With DFT (r2SCAN), we obtain for Zn$_{3}$PtBa in Cmcm, orthorhombic a heat of formation of -0.48 eV per atom. With DFT (r2SCAN), we obtain for SrCoHf2N4 in Cmcm a heat of formation of -1.38 eV per atom. Calculations on CuPdLaP$_{2}$ in I$\bar{4}$m2, tetragonal with DFT (r2SCAN) yield a heat of formation of -0.93 eV per atom. With DFT (r2SCAN), we obtain for As$_{3}$P in Pmm2, orthorhombic a heat of formation of 0.08 eV per atom.